Ti3Hf2C2N3 in R3m, neutral titanium vacancy (VTi) (site 3 of 3), supercell size: 40 atoms, reference: pure elements; PBEsol; E_form 6.37 eV
Nb2CSn MAX phase in P6_3/mmc, lead dopant on a tin site (PbSn), sublattice concentration 1/8; PBEsol; lattice parameter a 3.236 Å; lattice constant c 13.78 Å; average bond length at the dopant site (12 nearest neighbors) 3.115 Å; lattice volume change on a per-atom basis 0.522 %
NbW2S5Se in Cm, sheet, layer count 1; PBE+D3(BJ); cleaving energy 0.60 J m⁻²
NbW3Se8 in Pmm2, neutral Se vacancy (site 1 of 4), 24-atom cell; r2SCAN+rVV10; DOS within ~0.4 eV of EF 0.284 states/eV per atom
Y2ScInN4 in P4mm; PBEsol; average electron effective mass 0.21 m_e
sphalerite (ZnS), (110)-oriented surface, film thickness 7.6 Å; PBEsol; γ_surf 0.53 J m⁻²
monoclinic CuF2 in P2_1/c, (001)-oriented surface, film thickness 4.7 Å; PET-MAD-S 1.6 (machine-learned potential); γ_surf 0.89 J m⁻²
Si in C2/m, (001)-oriented surface, hydrogen-terminated film, 11.1 Å thick; PBE; electron affinity 3.91 eV
rock-salt PbTe in Fm-3m, (001) surface, 12.9 Å film; PW91 (remark: doubtful: the k-points may have missed a band edge, or a crossing of bands); IP 4.50 eV; vs observed: PbTe (Fm-3m): ionisation energy = 5 eV (sum of gap and electron affinity)
luzonite-type In0.25Ga0.75P in P-43m; GFN1-xTB (tight binding); cell volume per atom 23.1 Å³/atom
ordered SnS0.5Se0.5 in Pmc2_1, sheet, layer count 1; PBE; calculated E_gap 1.19 eV
ordered Ga0.75Al0.25N in P3m1, (11-20)-oriented surface, film thickness 4.7 Å; LDA; IP 5.84 eV
ordered WS0.5Se1.5 in P3m1, neutral antisite selenium on the sulfur sublattice (SeS), 24-atom supercell; HSEsol; calculated max. energy gap near EF 1.332 eV; calculated energy of the lowest unoccupied state relative to the highest occupied state 1.332 eV
Co in Fm-3m, (001) surface, 15.6 Å film; PBEsol; DOS within ~0.2 eV of EF 1.131 states/eV per atom; spin polarization near the Fermi level -75.38 %; largest local spin magnetic moment μ_spin 1.889 μB
InGa3Al2P6 in P3m1; PBEsol+D3; calculated max. energy gap near EF 0.974 eV; calculated energy of the lowest unoccupied state relative to the highest occupied state 0.974 eV
In2SbBi in P4mm, sheet, 4-layer; vdW-DF-cx (remark: doubtful); DOS within ~0.2 eV of EF 0.253 states/eV per atom